Calculated properties

Within HSE06, Se_ads on free-standing monolayer penta-PdSe$_{2}$ (remark: such values missed their lab check) is found to have a transition level ε(+/0) measured from the VBM of -0.34 eV, a transition level ε(+/0) measured down from the CBM of 2.55 eV, a (+1/0) transition level referenced to vacuum of -6.31 eV, a transition level ε(0/−) measured from the VBM of 2.31 eV, a transition level ε(0/−) measured down from the CBM of -0.10 eV and a (0/-1) transition level referenced to vacuum of -3.67 eV.

An O atom (neighbours Zn at 1.96 Å (which has 4 O), Zn at 1.98 Å (4 O), In at 2.19 Å (6 O), In at 2.22 Å (4 O); 2.51 Å from the defect) at an O vacancy (charge 0; the missing O was bonded to 2 In and 1 Zn; nearest metals In at 1.6 Å, In at 1.7 Å, Zn at 2.2 Å, Ga at 3.2 Å and Zn at 3.3 Å) in amorphous InGaZnO4 of low density (5.24 g/cm³) was studied in HSE06 ΔSCF on r²SCAN geometries (remark: not checked against measurements; a learned potential made the glass), where its O 1s chemical shift in binding energy, referenced to the average of all O sites in the defect-free film equals -0.24 eV.

Within r²SCAN+rVV10, a freestanding polar orthorhombic (Pmn2_1) HfO$_{2}$ (110) slab with 5 cation layers (indexed with a = 3.4 Å, b = 5.1 Å, c = 3.8 Å, coverage of 2 H$_{2}$O per 47 Å² on each surface) (remark: not checked against measurements) is found to have a ratio of mid-film to bulk polar displacement along the bulk polar direction of 91 %, a magnitude of the in-plane cation off-centering relative to the anions at the slab center of 0.286 Å and an out-of-plane polar displacement of cations relative to anions at the film centre (magnitude) of 0.001 Å.

Within r²SCAN+rVV10, the reaction [C4H12NSi]* + Ru(tmm)(CO)3 → [C4H12NSi]Ru(tmm)(CO)2* + CO (Ru(tmm)(CO)3 = tricarbonyl(trimethylenemethane)ruthenium) at a full inhibitor layer of bis(dimethylamino)dimethylsilane (bound by SiMe2(NMe2)2 + H* → SiC4H12N* + C2H7N; 2.0 per nm²), less one molecule per cell, on β-Si$_{3}$N$_{4}$(0001) surface with OH and NH densities of 6.0 and 6.0 nm⁻², respectively (slab cell with a surface area of 1.50 nm²) (remark: an unconfirmed saddle; the slab has a lower form) is found to have a Ru–N distance between the reacting atoms in the transition state of 2.92 Å and a Ru–C distance between the reacting atoms in the transition state of 2.68 Å.